DFT results

[transition-state theory on optB88-vdW//r2SCAN+rVV10] clean (0001) facet of Ru, reaction [C4H7O2]* + HfCp(NMe2)3 → NMe2* + [C4H7O2]Hf(C5H5)(NMe2)2* (HfCp(NMe2)3 = (cyclopentadienyl)tris(dimethylamido)hafnium) at a full inhibitor layer of butanoic acid (bound by nPrCOOH → C4H7O2* + ½ H2; 6.3 per nm²), surface cell area 1.57 nm², p = 10 Pa (remark: not checked against measurements; a surface atom is drawn up, over an unknown barrier; from a constrained structure, not a true saddle; its electronic state is in doubt; with estimated vibrations): log k (base 10, k in s⁻¹) for the surface reaction from the adsorbed state at 250 °C = -106.4
[transition-state theory on optB88-vdW//r2SCAN+rVV10] amorphous Si3N4 with 4.3×10¹⁴ cm⁻² NH2 and 4.3×10¹⁴ cm⁻² NH, reaction AcOH → OAc* + H* (by O-H scission, opening one of the surface's Si-N bonds; AcOH = acetic acid), surface cell area 1.16 nm², p = 10 Pa (remark: r2SCAN+rVV10 missed its lab check on sticking probabilities; its edge-sharing tetrahedra may be unusually reactive; one patch of a glass that a learned potential made; the slab has a lower form; with estimated vibrations): log k (base 10, k in s⁻¹) for the surface reaction from the adsorbed state at 250 °C = 8.3
[transition-state theory on rev-vdW-DF2//r2SCAN+rVV10] amorphous SiO2 with 4.1 OH per nm², reaction [C2H3O2]* + Hf(NO3)4 → NO3* + [C2H3O2]Hf(NO3)3 at a full inhibitor layer of acetic acid (bound by AcOH + OH* → C2H3O2* + H2O; 3.4 per nm²), 1.45 nm² cell, gas at 10 Pa (remark: not checked against measurements; an unconfirmed saddle; one patch of a glass that a learned potential made; the slab has a lower form; with estimated vibrations): log k (base 10, k in s⁻¹) for the surface reaction from the adsorbed state at 250 °C = -5.4
[transition-state theory on HSE06-D3(BJ)//r2SCAN+rVV10] amorphous Al2O3 with 7.2 OH/nm², reaction Mo(cht)(CO)3 → Mo(cht)(CO)2* + CO (Mo(cht)(CO)3 = tricarbonyl(cycloheptatriene)molybdenum) at a full inhibitor layer of acetic acid (bound by AcOH + OH* → C2H3O2* + H2O; 5.4 per nm²), less one molecule per cell,, surface cell area 1.11 nm², p = 10 Pa (remark: not checked against measurements; a spectator ligand has slipped on or left its metal; one patch of a glass that a learned potential made; the reference layer relaxed to a lower form; the slab has a lower form; with estimated vibrations): log k (base 10, k in s⁻¹) for the surface reaction from the adsorbed state at 250 °C = -15.6
[transition-state theory on optB88-vdW//r2SCAN+rVV10] clean (111) facet of Cu, reaction [C4H9S]* + AlMe2(OiPr) → Me* + [C4H9S]AlMe(OiPr) (AlMe2(OiPr) = isopropoxodimethylaluminium) at a full inhibitor layer of butanethiol (bound by BuSH → C4H9S* + ½ H2; 6.1 per nm²), surface cell area 1.48 nm², p = 10 Pa (remark: not checked against measurements; from a constrained structure, not a true saddle; with estimated vibrations): log k (base 10, k in s⁻¹) for the surface reaction from the adsorbed state at 250 °C = -23.8
[transition-state theory on HSE06-D3(BJ)//r2SCAN+rVV10] amorphous HfO2 with 6.7 OH/nm², reaction O-[C3H9Si]* + MoCl5 → O-MoCl4* + [C3H9Si]Cl at a full inhibitor layer of (dimethylamino)trimethylsilane (bound by SiMe3(NMe2) + H* → SiC3H9* + C2H7N; 2.5 per nm²), surface cell area 1.19 nm², p = 10 Pa (remark: not checked against measurements; an unconfirmed saddle; one patch of a glass that a learned potential made; other bonds change too; with estimated vibrations): log k (base 10, k in s⁻¹) for the surface reaction from the adsorbed state at 400 °C = 0.6
[transition-state theory on optB88-vdW//r2SCAN+rVV10] clean (110) facet of W, reaction [CH3S]* + HfCp(NMe2)3 → NMe2* + [CH3S]Hf(C5H5)(NMe2)2 (HfCp(NMe2)3 = (cyclopentadienyl)tris(dimethylamido)hafnium) at a full inhibitor layer of methanethiol (bound by MeSH → CH3S* + ½ H2; 8.1 per nm²), surface cell area 1.48 nm², p = 10 Pa (remark: not checked against measurements; from a constrained structure, not a true saddle; with estimated vibrations): log k (base 10, k in s⁻¹) for the surface reaction from the adsorbed state at 250 °C = -44.3